Simulation summary

When the reaction [C5H9O2]* + MoCl5 → Cl* + [C5H9O2]MoCl4 at a full inhibitor layer of pivalic acid (bound by tBuCOOH + OH* → C5H9O2* + H2O; 2.8 per nm²) on amorphous SiO2 surface with an OH density of 4.1 nm⁻² (in-plane cell area 1.45 nm²) is calculated with rev-vdW-DF2//r2SCAN+rVV10 (remark: not checked against measurements; an unconfirmed saddle; one patch of a glass that a learned potential made; the slab has a lower form), the ΔETS (vs. separated reactants) is 0.17 eV and the activation barrier from the adsorbed state is 0.93 eV.

When the reaction O-H* + MoCl5 → O-MoCl4* + HCl at a full inhibitor layer of pivalic acid (bound by tBuCOOH + OH* → C5H9O2* + H2O; 3.6 per nm²) on amorphous Al2O3 surface with an OH density of 7.2 nm⁻² (in-plane cell area 1.11 nm²) is calculated with optB88-vdW//r2SCAN+rVV10 (remark: not checked against measurements; from a constrained structure, not a true saddle; one patch of a glass that a learned potential made; the slab has a lower form), the ΔETS (vs. separated reactants) is 4.02 eV, the activation barrier from the adsorbed state is 4.58 eV and the inhibitor-induced shift in transition-state energy (inhibited minus uninhibited surface, each at its best site) is 5.25 eV.

We ran r2SCAN+rVV10 on the reaction [C4H9S]* + Ru(EtCp)(dmpd) → dmpd* + [C4H9S]Ru(EtCp) (Ru(EtCp)(dmpd) = (2,4-dimethylpentadienyl)(ethylcyclopentadienyl)ruthenium) at a full inhibitor layer of butanethiol (bound by BuSH → C4H9S* + ½ H2; 5.7 per nm²), less one molecule per cell, on clean (0001) facet of Ru (in-plane cell area 1.57 nm²) (remark: not checked against measurements; a higher saddle may lie on the way; from a constrained structure, not a true saddle) and found that its ΔETS (vs. separated reactants) is 2.52 eV and its activation barrier from the adsorbed state is 3.15 eV.

We ran r2SCAN+rVV10 on the reaction Mo(NMe2)4 → C8H23MoN4* + H* (by C-H scission, on the surface's metal atoms; Mo(NMe2)4 = tetrakis(dimethylamido)molybdenum) at a full inhibitor layer of acetylacetone (enol) (bound by Hacac → C5H7O2* + ½ H2; 3.4 per nm²) on pristine (100) surface of TiN (in-plane cell area 1.78 nm²) (remark: not checked against measurements; from a constrained structure, not a true saddle; its electronic state is in doubt) and found that its ΔETS (vs. separated reactants) is 3.04 eV, its activation barrier from the adsorbed state is 3.60 eV and its inhibitor-induced shift in transition-state energy (inhibited minus uninhibited surface, each at its best site) is 6.01 eV.

We ran ωB97M-V//r2SCAN+rVV10 on the reaction O-[C3H9Si]* + Hf(NMe2)4 → O-Hf(NMe2)3* + [C3H9Si]NMe2 (Hf(NMe2)4 = tetrakis(dimethylamido)hafnium) at a full inhibitor layer of (dimethylamino)trimethylsilane (bound by SiMe3(NMe2) + H* → SiC3H9* + C2H7N; 2.0 per nm²) on β-Si3N4(0001) with 6.0 OH/nm² and 6.0 NH/nm² (in-plane cell area 1.50 nm²) (remark: not checked against measurements; from a constrained structure, not a true saddle; the slab has a lower form) and found that its ΔETS (vs. separated reactants) is 1.55 eV and its activation barrier from the adsorbed state is 2.16 eV.

We ran r2SCAN+rVV10 on the reaction Hf(NMe2)4 → C8H23HfN4* + H* (by C-H scission; Hf(NMe2)4 = tetrakis(dimethylamido)hafnium) at a full inhibitor layer of (diethylamino)trimethylsilane (bound by SiMe3(NEt2) → SiC7H18N* + ½ H2; 2.0 per nm²) on clean (110) facet of W (in-plane cell area 1.48 nm²) (remark: not checked against measurements; an unconfirmed saddle; the inhibitors move aside, over an unknown barrier) and found that its ΔETS (vs. separated reactants) is 0.65 eV, its activation barrier from the adsorbed state is 1.49 eV and its inhibitor-induced shift in transition-state energy (inhibited minus uninhibited surface, each at its best site) is 4.27 eV.

When the reaction HfCp(NMe2)3 → C11H22HfN3* + H* (by C-H scission; HfCp(NMe2)3 = (cyclopentadienyl)tris(dimethylamido)hafnium) at a full inhibitor layer of acetic acid (bound by AcOH → C2H3O2* + ½ H2; 6.7 per nm²) on clean (111) facet of Cu (in-plane cell area 1.48 nm²) is calculated with optB88-vdW//r2SCAN+rVV10 (remark: not checked against measurements; the inhibitors move aside, over an unknown barrier), the ΔETS (vs. separated reactants) is 1.62 eV, the activation barrier from the adsorbed state is 2.39 eV and the inhibitor-induced shift in transition-state energy (inhibited minus uninhibited surface, each at its best site) is 2.16 eV.

We ran ωB97M-V//r2SCAN+rVV10 on the reaction O-[C4H12NSi]* + Hf(OtBu)4 → O-Hf(OtBu)3* + [C4H12NSi]OtBu (Hf(OtBu)4 = tetrakis(tert-butoxo)hafnium) at a full inhibitor layer of bis(dimethylamino)dimethylsilane (bound by SiMe2(NMe2)2 + H* → SiC4H12N* + C2H7N; 1.7 per nm²), less one molecule per cell, on amorphous HfO2 surface with an OH density of 6.7 nm⁻² (in-plane cell area 1.19 nm²) (remark: not checked against measurements; from a constrained structure, not a true saddle; one patch of a glass that a learned potential made) and found that its ΔETS (vs. separated reactants) is -0.28 eV.